{"formula": "LiAgRuF₆", "sg": "C2/c, monoclinic", "xc": "DFT (r2SCAN)", "density ρ [g/cm3]": 4.53, "ΔE vs. competing phases [meV/atom]": 13, "cohesive energy (E_coh) [eV atom⁻¹]": 3.89}